Compound; Symmetry; System; Theory; Remark; EA [eV]
orthorhombic SiP2; Pnma; sheet, 3 layers; HISS; -; 4.0
InSbSe; Pm; sheet, 1 layer; r²SCAN+D3(BJ); doubtful; 3.7
Hf2SSe3; Pmn21; sheet, 3 layers; HISS; doubtful; 4.9
scheelite lanthanum niobate; -; (101) facet, film thickness 9.7 Å; DFT-PBEsol; -; 1.3
orthorhombic distrontium cerate; No. 55; (100) facet, film thickness 9.1 Å; DFT-HSE06; -; 2.6
monoclinic Pb3S2Se; No. 11; (010) facet, film thickness 12.0 Å; WC; -; 3.2
orthorhombic germanium dioxide; No. 33; (100) facet, film thickness 5.2 Å; TASK; -; 3.2
rhombohedral InSbTe2; No. 166; (10-10) facet, film thickness 7.7 Å; DFT-r2SCAN; -; 4.1
SnPtO4; -; sheet; MS-B86bl; -; 4.8
Pt4S3Se5; -; 2D form; DFT-PBEsol; doubtful; 4.3
orthorhombic cesium bromodiiodide; No. 62; (010) facet, film thickness 13.1 Å; DFT-HSE06; -; 3.5
orthorhombic lithium zinc germanate; No. 31; (110) facet, film thickness 8.2 Å; vdW-DF2; -; 3.5
tetragonal GeSc2Te4; No. 119; (100) facet, film thickness 8.7 Å; DFT-r2SCAN; -; 4.1
trigonal AgMgCl3; No. 162; (10-10) facet, film thickness 17.0 Å; DFT-r2SCAN; -; 3.9
orthorhombic Bi2CsF7; No. 65; (100) facet, film thickness 7.3 Å; HISS; -; 2.2
ThNiPb; F-43m; (110) surface, 13.9 Å film; TM; -; 3.4